DFT results

KSnI2Br (space group #11) | r²SCAN+rVV10 | 3p-projected electron count per K site in the occupied bands: 6.0 | DOS-weighted average of E − E_VBM over occupied K 3p states: -13.54 eV | 5s-projected electron count per Sn site in the occupied bands: 1.9 | DOS-weighted average of E − E_VBM over occupied Sn 5s states: -5.40 eV | 5p-projected electron count per Sn site in the occupied bands: 1.6 | 5p-projected electron count per I site in the occupied bands: 5.4